compound & space group & system & method & remark & result \\
\hline
tetragonal Sc$_5$MnCu$_4$ & P4/mmm, no. 123 & (110) face, film thickness 6.7 Å & GGA-PBEsol & - & N(E) within ~0.2 eV of E$_F$ 1.094 states/eV per atom; largest single-site spin moment (m$_{max}$) 2.746 μ_B \\
tetragonal IrPt$_3$ & P4/nmm, no. 129 & (100) face, film thickness 4.1 Å & r²SCAN & - & N(E) within ~0.2 eV of E$_F$ 1.997 states/eV per atom \\
tetragonal W$_2$RuNi & I4/mmm, no. 139 & - & GGA-PBEsol & - & N(E) within ~0.2 eV of E$_F$ 0.476 states/eV per atom; mean Fermi speed 6.371 10⁵ m/s; G$_{Hill}$ 139.1 GPa; isotropic Young's modulus in the Voigt–Reuss–Hill (VRH) scheme 363.0 GPa; C11 409.9 GPa; C12 297.5 GPa \\
monoclinic BaIrCu & C2/m, no. 12 & (100) face, film thickness 5.3 Å & MS1 & - & N(E) within ~0.2 eV of E$_F$ 0.428 states/eV per atom \\
NbMo$_4$ & - & (010) thin film, slab thickness ca. 9 Å, Miller indices {110} in the underlying cubic lattice, W substitution at the outermost Mo positions & SG4 & - & N(E) within ~0.2 eV of E$_F$ 0.766 states/eV per atom \\
tetragonal Hf$_8$Al & I4/mmm, no. 139 & (001) face, film thickness 4.3 Å & GGA-PBEsol & - & N(E) within ~0.2 eV of E$_F$ 1.005 states/eV per atom \\
Ti2V3C4 & C2/m & - & HSE & - & N(E) within ~0.2 eV of E$_F$ 0.314 states/eV per atom \\
tetragonal NbFeNi$_2$ & I4/mmm, no. 139 & (100) face, film thickness 3.6 Å & r²SCAN & - & N(E) within ~0.2 eV of E$_F$ 0.888 states/eV per atom; near-E$_F$ spin polarization 2.66 %; largest single-site spin moment (m$_{max}$) 2.580 μ_B \\
tetragonal TiVAs & P4/nmm, no. 129 & (100) face, film thickness 8.9 Å & r²SCAN & - & N(E) within ~0.2 eV of E$_F$ 0.719 states/eV per atom \\
monoclinic Hf$_4$ZrC$_2$N$_3$ & C2/m, no. 12 & (100) face, film thickness 14.0 Å & GGA-PBEsol & - & N(E) within ~0.2 eV of E$_F$ 0.286 states/eV per atom \\
Ag3Al & R-3m & (11-20) surface, 4.3 Å film & GGA-PBEsol & - & N(E) within ~0.2 eV of E$_F$ 0.453 states/eV per atom \\
orthorhombic Fe$_3$RhPd$_2$ & Cmmm, no. 65 & - & MS1 & - & N(E) within ~0.2 eV of E$_F$ 0.768 states/eV per atom; near-E$_F$ spin polarization -44.80 %; largest single-site spin moment (m$_{max}$) 3.132 μ_B \\
Sc3Ru3BP2 & P-62m & (10-10) surface, 16.9 Å film & GGA-PBEsol & - & N(E) within ~0.2 eV of E$_F$ 0.386 states/eV per atom \\
orthorhombic Ti$_2$NbIn & Cmcm, no. 63 & (001) face, film thickness 4.7 Å & r²SCAN & doubtful: the cells may differ in a second way, such as a distortion that only some of them made, so their differences needn't come from the stated change & N(E) within ~0.2 eV of E$_F$ 1.154 states/eV per atom \\
Sc3Sb2Te & - & (010) film, about 12 Å thick ({110} on the underlying cubic axes), with Bi for the outermost Sb & SOGGA & - & N(E) within ~0.2 eV of E$_F$ 0.678 states/eV per atom \\
Ta2NbGe2 & P4/mbm & - & GGA-PBEsol & - & N(E) within ~0.2 eV of E$_F$ 0.561 states/eV per atom; G$_{Hill}$ 95.23 GPa; isotropic Young's modulus in the Voigt–Reuss–Hill (VRH) scheme 246.8 GPa; C11 298.4 GPa; C12 156.2 GPa; C13 157.0 GPa \\
Ba & - & (0001) thin film, approximately 14 Å thick & PBEsol+SOC & - & N(E) within ~0.2 eV of E$_F$ 1.771 states/eV per atom \\
rutile WO$_2$ & - & (101) face, film thickness 4.7 Å & rev-vdW-DF2 & - & N(E) within ~0.2 eV of E$_F$ 0.330 states/eV per atom \\
Ca2LaRh & Cmcm & (110) surface, 11.2 Å film & HSE & - & N(E) within ~0.2 eV of E$_F$ 0.581 states/eV per atom \\
hexagonal TiPo & P6$_3$/mmc, no. 194 & (10$\bar{1}$0) face, film thickness 6.4 Å & DFT-LDA & - & N(E) within ~0.2 eV of E$_F$ 1.132 states/eV per atom \\
cubic VMo & Pm$\bar{3}$m, no. 221 & (110) face, film thickness 10.7 Å & DFT-LDA & - & N(E) within ~0.2 eV of E$_F$ 0.912 states/eV per atom \\
orthorhombic Mg$_5$Rh$_6$Cu & Immm, no. 71 & (001) face, film thickness 19.4 Å & r2SCAN+SOC & - & N(E) within ~0.2 eV of E$_F$ 0.873 states/eV per atom \\
orthorhombic RhSb & Pnma, no. 62 & (001) face, film thickness 12.6 Å & DFT-LDA & - & N(E) within ~0.2 eV of E$_F$ 0.442 states/eV per atom \\
TaNiTe2 & Pmna & sheet, 1 layer & vdW-DF-C09 & - & N(E) within ~0.2 eV of E$_F$ 0.529 states/eV per atom \\
orthorhombic Co$_2$PtNi$_4$ & Imm2, no. 44 & (010) face, film thickness 5.2 Å & r²SCAN & - & N(E) within ~0.2 eV of E$_F$ 1.019 states/eV per atom; near-E$_F$ spin polarization -69.01 %; largest single-site spin moment (m$_{max}$) 2.123 μ_B \\
tetragonal YMnFeGe$_2$ & I$\bar{4}$m2, no. 119 & (100) face, film thickness 3.9 Å & HSE & - & N(E) within ~0.2 eV of E$_F$ 0.382 states/eV per atom; near-E$_F$ spin polarization 26.54 %; largest single-site spin moment (m$_{max}$) 4.003 μ_B \\
Ta$_3$Mo & - & (001) thin film, parent-cubic {332} orientation, with a thickness of about 11 Å & r²SCAN & - & N(E) within ~0.2 eV of E$_F$ 0.866 states/eV per atom \\
hexagonal RhCu$_3$Ga$_3$ & P6$_3$/m, no. 176 & (0001) face, film thickness 10.3 Å & r²SCAN & doubtful & N(E) within ~0.2 eV of E$_F$ 0.355 states/eV per atom \\
PdAu$_2$Sn$_6$ & - & (100) thin film, thickness t ≈ 10 Å (ordered-cell indices), In substitution at the outermost Sn sites & GGA-PBEsol & - & N(E) within ~0.2 eV of E$_F$ 0.401 states/eV per atom \\
MgY3Ir2RhZn2 & Amm2 & (010) surface, 18.5 Å film & GGA-PBEsol & - & N(E) within ~0.2 eV of E$_F$ 0.446 states/eV per atom \\
BaFeP & P4/nmm & - & r2SCAN+SOC & - & N(E) within ~0.2 eV of E$_F$ 0.715 states/eV per atom \\
trigonal Co$_2$GaGe$_2$ & P$\bar{3}$m1, no. 164 & - & r²SCAN & - & N(E) within ~0.2 eV of E$_F$ 0.330 states/eV per atom \\